First-principles data

formula, case, functional, remark, result
thermal ALD cycle RhCl3 / purge / H2O / purge for Rh on Rh(111), "doses: 10 Pa for 2 s then 100 Pa for 10 s, with 5 s purges", a mean-field microkinetic model on RPBE//rev-vdW-DF2 (worse than guessing on published processes), "this model missed its lab check; unlimited, CVD-like growth from an endless supply of gas", net Rh gain per ALD cycle at a substrate temperature of 200 °C 2.0 atoms/nm²; net Rh gain per ALD cycle at a substrate temperature of 300 °C 40 atoms/nm²; net Rh gain per ALD cycle at a substrate temperature of 400 °C 250 atoms/nm²
"thermal ALD of RhSi on Si-terminated MnP-type RhSi(011) (axes b < a < c) from RhCp(CO)2, then SiCl4, then H2", "doses: 10 Pa for 2 s then 100 Pa for 10 s then 100 Pa for 10 s, with 5 s purges", a mean-field microkinetic model on RPBE//rev-vdW-DF2 (worse than guessing on published processes), "this model missed its lab check; the model has no sink for the precursor's carbon, so any that stays limits growth; no growth of RhSi; that may be false, as this functional puts deposition too far uphill", net Rh gain per ALD cycle at a substrate temperature of 100 °C 0.00 atoms/nm²; net Si gain per ALD cycle at a substrate temperature of 100 °C 0.00 atoms/nm²; net Rh gain per ALD cycle at a substrate temperature of 200 °C 0.00 atoms/nm²; net Si gain per ALD cycle at a substrate temperature of 200 °C 0.00 atoms/nm²; net Rh gain per ALD cycle at a substrate temperature of 300 °C 0.00 atoms/nm²; net Si gain per ALD cycle at a substrate temperature of 300 °C 0.00 atoms/nm²